Simulation summary

Q: What does BEEF-vdW give for Sr3Cu2Ga7 in C2/m?
A: The theoretical band gap is 0.00 eV.

Task: estimate the PBEsol result for a (10-10)-oriented film of CoPd (thickness ≈ 9 Å, indexed as {211} in the underlying cubic cell, Ir substituted for the outermost Pd).
Answer: mean distance to the nearest neighbour 2.465 Å, height between the outermost atoms 8.153 Å and distance from a replaced site to the nearest atom of the rest of the film 2.477 Å

Q: What does mBEEF give for tin at the silicon position (Sn_Si) (3-fold site) in Yb3Si5 in P31m (substituted fraction x = 1/15)?
A: The density of states within about 0.4 eV of the Fermi level is 0.356 states/eV per atom.

Q: What does r2SCAN give for a neutral silicon monovacancy (V_Si) (next to 2 Ge and 2 Si) in GeSi3 in Pmmn (32-site supercell)?
A: The theoretical gap between filled and empty levels is 0.000 eV.

Q: What does HSE06 give for a neutral Hf-on-Nb antisite (site 1 of 3) in Hf2Ti3Nb3C4 in P3m1 (48-atom cell, from the pure elements) (remark: doubtful: it includes the strain energy of another functional's geometry)?
A: The formation energy is -0.19 eV.

Task: estimate the MS-PBEl result for Se substituting for Sb (next to 3 Al and 1 Ga) in Ga6AlAs5Sb2 in P1 (1 in 6) (remark: doubtful: it includes the strain energy of another functional's geometry).
Answer: substitution energy -0.77 eV

Task: estimate the PBEsol result for the (010) surface of CaCuBi in Pnma (6.9 Å film).
Answer: electron affinity 3.62 eV

Q: What does r2SCAN give for a neutral lead monovacancy (V_Pb) (next to 1 Se and 5 Te) in Pb5CdSe3Te3 in P1 (24-site supercell)?
A: The theoretical widest gap near the Fermi level is 1.135 eV and the theoretical gap between filled and empty levels is 0.000 eV.

Q: What does r2SCAN give for a neutral Al vacancy in Mg4AlSn in P4/mmm (24-atom cell, from the pure elements)?
A: The formation energy is 0.81 eV.

Task: estimate the r2SCAN result for KH3Cu2P2O8F2 in C2/m.
Answer: lattice constant a 9.083 Å, lattice constant b 6.352 Å and lattice constant c 7.825 Å

Q: What does LDA give for Sn4PSe3 in I4/mmm (remark: doubtful: it includes the strain energy of another functional's geometry)?
A: The formation energy is -0.24 eV/atom.

Q: What does PBEsol give for carbon at the silicon position (C_Si) in ε-FeSi-type NiSi (substituted fraction x = 1/16)?
A: The density of states within about 0.4 eV of the Fermi level is 0.334 states/eV per atom.

Task: estimate the r2SCAN result for SrRhGa3 in I4mm.
Answer: lattice constant a 4.366 Å, lattice constant c 10.59 Å, density 6.575 g/cm³, mean distance to the nearest neighbour 2.635 Å and shortest distance between two atoms 2.463 Å

Task: estimate the PBEsol result for VMo in Pmmn.
Answer: volume 14.1 Å³/atom

Task: estimate the PBEsol result for beta-Mg2P2O7 in C2/m.
Answer: theoretical band gap 5.43 eV

Q: What does WC give for gadolinium at the lanthanum position (Gd_La) in SrLaRh5As2 in P4/mmm (substituted fraction x = 1/4)?
A: The density of states within about 0.4 eV of the Fermi level is 0.523 states/eV per atom, the spin polarisation near the Fermi level is 0.58 %, the net spin moment of the cell is 7.032 μB and the largest spin moment on one atom is 6.940 μB.

Task: estimate the PBEsol result for the (10-11) face of Au3In3Sb in R-3 (13.2 Å slab).
Answer: work function 4.31 eV

Q: What does MACE-MPA-0 (machine-learned potential) give for tantalum at the lanthanum position (Ta_La) in LaAu5 in P6/mmm (substituted fraction x = 1/6)?
A: The substitution energy is 3.93 eV.

Q: What does PBEsol give for V substituting for Cr in Cr4Ga in I4/m (12.5% V) (remark: doubtful: the average over energy may be far from the value at the Fermi level itself, and can even change the other way)?
A: The density of states within about 0.4 eV of the Fermi level is 0.753 states/eV per atom.

Q: What does r2SCAN give for In3Ga2As3Sb2 in I-4m2?
A: The lattice constant a is 4.323 Å and the lattice constant c is 30.68 Å.

Q: What does rMS-RPBEl give for a sheet of ScSiSe3 in R-3 (1 layer)?
A: The ionization potential is 6.22 eV.

Task: estimate the r2SCAN result for a neutral Ag vacancy in Fr2AgF6 in Fm-3m (36-atom cell, from the pure elements) (remark: doubtful).
Answer: formation energy 7.45 eV

Q: What does r2SCAN give for a neutral chromium monovacancy (v_Cr) (next to 4 Cr and 4 V) in VCr2Mn in F-43m (32-site supercell) (remark: doubtful)?
A: The density of states within about 0.4 eV of the Fermi level is 0.439 states/eV per atom, the spin polarisation near the Fermi level is 15.47 %, the net spin moment of the cell is 3.457 μB and the largest spin moment on one atom is 3.120 μB.

Q: What does N12 give for a neutral Bi-on-Te antisite (site 4 of 5) in La4BiTe7 in P-4m2 (24-atom cell, from the pure elements) (remark: doubtful: it includes the strain energy of another functional's geometry)?
A: The formation energy is 1.78 eV.

Task: estimate the PBEsol result for chlorine at the phosphorus position (Cl_P) (site 1 of 5) in BeP2 in C2/c (substituted fraction x = 1/48).
Answer: substitution energy 1.34 eV

Q: What does HSE03 give for the (110) surface of CoNiAs in F-43m (9.5 Å film) (remark: doubtful: it includes the strain energy of another functional's geometry)?
A: The surface energy is 1.35 J/m2.

Task: estimate the r2SCAN result for a nanosheet of VSnPtSe6 in Cm (2 ML) (remark: doubtful).
Answer: electron affinity 5.68 eV

Q: What does MACE-MPA-0 (machine-learned potential) give for In6N5As in P31m?
A: The volume is 17.8 Å³/atom.

Task: estimate the r2SCAN result for MnCo5Ge3 in P6_3/mcm (remark: not the ground state).
Answer: density of states within about 0.4 eV of the Fermi level 0.765 states/eV per atom, spin polarisation near the Fermi level -42.30 % and largest spin moment on one atom 3.470 μB

Task: estimate the LDA result for neutral antisite phosphorus on the nitrogen sublattice (P_N) (site 2 of 2) in Ga2Al2N3P in Cmm2 (32-atom cell, chemical potentials of the pure elements) (remark: doubtful: it includes the strain energy of another functional's geometry).
Answer: formation energy 1.50 eV

Task: estimate the rev-vdW-DF2 result for Nb3SeS in Cmcm.
Answer: formation energy -0.74 eV/atom

Q: What does SevenNet-0 (machine-learned potential) give for In2BiSbO8 in Immm?
A: The transverse speed of sound in a polycrystal is 2.819 km/s and the elastic Debye temperature is 395.0 K.